Q: What does RPBE//rev-vdW-DF2 give for the reaction SiH4* → SiH3* + H* on Si-terminated PtSi(011) (axes b < a < c) precovered with 3.8 CH3 per nm² (A = 1.58 nm²) (remark: the reactant is unbound in this method, so this means little)?
A: The forward activation barrier from the adsorbed reactant is 0.76 eV.

Q: What does r2SCAN+rVV10//rev-vdW-DF2 give for the reaction HfNI3* → HfNI2* + I* on Hf/N-terminated HfN(100) (remark: the same calculation in rev-vdW-DF2 missed its lab check; the saddle has no imaginary mode on a rigid slab)?
A: The forward activation barrier from the adsorbed reactant is 0.36 eV.

Task: estimate the RPBE//rev-vdW-DF2 result for the reaction SiH2Cl2* → SiH2Cl* + Cl* on Si-terminated IrSi(011) (axes b < a < c) precovered with 7.6 Si per nm² (1.57 nm² cell) (remark: the reactant is unbound in this method, so this means little).
Answer: forward activation barrier from the adsorbed reactant 0.61 eV

Task: estimate the r2SCAN+rVV10//rev-vdW-DF2 result for the reaction Al(N(CH3)2)3* → Al(N(CH3)2)2* + N(CH3)2* on Al/Ru-terminated RuAl(110) (remark: the same calculation in rev-vdW-DF2 missed its lab check; the slab's lower magnetic state isn't used).
Answer: forward activation barrier from the adsorbed reactant 0.61 eV and transition-state energy referenced to the vapor-phase reactant -2.70 eV

Q: What does rev-vdW-DF2 give for SiH3Cl* dissociating to SiH3* + Cl* on Co/Si-terminated CoSi(100) at 0.6 iPr-dad/nm² (1.56 nm² cell, iPr-dad: 1,4-diisopropyl-1,4-diazabutadiene) (remark: this method missed its lab check on clean surfaces' barriers; it may split as it lands)?
A: The forward activation barrier from the adsorbed reactant is 0.38 eV.

Task: estimate the rev-vdW-DF2 result for the reaction Ir(MeCp)(cod)* → Ir(MeCp)* + cod* on Ir(111) precovered with 7.4 O per nm² (1.61 nm² cell, cod: 1,5-cyclooctadiene) (remark: this method missed its lab check on clean surfaces' barriers; includes a transfer of charge that depends on the cell, and is probably overstated; DFT didn't follow the whole path).
Answer: forward activation barrier from the adsorbed reactant 1.85 eV

Q: What does r2SCAN+rVV10//rev-vdW-DF2 give for the reaction SiF3CH3* → CH3* + SiF3* on Pt(111) (remark: the same calculation in rev-vdW-DF2 missed its lab check)?
A: The forward activation barrier from the adsorbed reactant is 1.05 eV and the transition-state energy referenced to the vapor-phase reactant is 0.61 eV.

Q: What does RPBE//rev-vdW-DF2 give for *Ti(CH3)Cl3 → *Ti(CH3)Cl2 + *Cl on the N/Ti-terminated TiN(100) facet?
A: The forward activation barrier from the adsorbed reactant is 0.98 eV and the transition-state energy referenced to the vapor-phase reactant is -0.64 eV.

Q: What does r2SCAN+rVV10//rev-vdW-DF2 give for HCN* → CH* + N* on Si-terminated NbSi2(10-12) with 3.9 Si/nm² preadsorbed (A = 1.53 nm²) (remark: the same calculation in rev-vdW-DF2 missed its lab check on clean surfaces' barriers; the search may have missed a lower arrangement of the layer)?
A: The forward activation barrier from the adsorbed reactant is 1.14 eV and the transition-state energy referenced to the vapor-phase reactant is -0.55 eV.

Q: What does rev-vdW-DF2 give for the reaction AlCl2I* → AlClI* + Cl* on Al-terminated Ni2Al3(10-11) (remark: this method missed its lab check)?
A: The forward activation barrier from the adsorbed reactant is 0.38 eV and the transition-state energy referenced to the vapor-phase reactant is -2.32 eV.

Q: What does rev-vdW-DF2 give for splitting of SiF2CH3* into CH3* + SiF2* on the mixed silicon/titanium-terminated Ti5Si3(0001) surface (remark: this method missed its lab check; the program warned about an electronic state)?
A: The forward activation barrier from the adsorbed reactant is 1.57 eV.

Q: What does r2SCAN+rVV10//rev-vdW-DF2 give for the reaction AlH2(hfac)* → AlH2* + hfac* on Al/Cu-terminated θ-CuAl2(101) (hfac: hexafluoroacetylacetonate) (remark: the same calculation in rev-vdW-DF2 missed its lab check; the saddle has no imaginary mode on a rigid slab; the surface itself rearranges; the barrier may be too low, as DFT didn't follow the whole path; DFT didn't follow the whole path)?
A: The forward activation barrier from the adsorbed reactant is 1.56 eV and the transition-state energy referenced to the vapor-phase reactant is -0.83 eV.

Task: estimate the r2SCAN+rVV10//rev-vdW-DF2 result for CH3C(a) → CH2C(a) + H(a) on the Rh(100) facet (remark: the same calculation in rev-vdW-DF2 missed its lab check).
Answer: forward activation barrier from the adsorbed reactant 0.65 eV

Q: What does rev-vdW-DF2 give for the reaction SiHCl3* → SiCl3* + H* on Ni/Si-terminated NiSi(111) precovered with 0.6 iPr-dad per nm² (1.54 nm² cell, iPr-dad: 1,4-diisopropyl-1,4-diazabutadiene) (remark: this method missed its lab check on clean surfaces' barriers)?
A: The forward activation barrier from the adsorbed reactant is 0.27 eV and the transition-state energy referenced to the vapor-phase reactant is -0.24 eV.

Q: What does optB88-vdW//rev-vdW-DF2 give for the dissociation of adsorbed cyclopentadienylaluminium dichloride into adsorbed AlCpCl and an adsorbed Cl atom on the (110) surface of Al/Ir-terminated IrAl (remark: the same calculation in rev-vdW-DF2 missed its lab check; an adsorbate's ring lies on the surface, and has nearly left its metal; the saddle has no imaginary mode on a rigid slab)?
A: The forward activation barrier from the adsorbed reactant is 0.40 eV.

Task: estimate the rev-vdW-DF2 result for the reaction ScCp2* → Sc(Cp)* + (Cp)* on Sc/Si-terminated ScSi(010) (axes c < a < b) (remark: this method missed its lab check; DFT didn't follow the whole path).
Answer: forward activation barrier from the adsorbed reactant 1.25 eV